We ran r²SCAN+rVV10 on a film of Ta3AlC2(0001) on CaNb2O6(010) (remark: this method failed a lab check: work of separation) and found that its work of separation is 2.50 J m-2.